According to r2SCAN, MnPd$_7$Sb$_2$As$_2$ (space group I4/mmm, No. 139) has a magnetic moment at the Mn site of 4.17 μB and a magnetic moment at the As site of -0.03 μB. At the r2SCAN+rVV10 level, TlMnZrTe$_3$ (space group Cmcm, No. 63) shows a magnetic moment at the Mn site of 4.07 μB and a magnetic moment at the Zr site of -0.33 μB. According to r2SCAN, MnAu$_3$Zn$_4$ (space group I4/mmm, No. 139) has a magnetic moment at the Mn site of 4.03 μB. According to r2SCAN, La$_{12}$InSi$_5$ (space group Immm, No. 71) has a magnetic moment at the In site of -0.04 μB.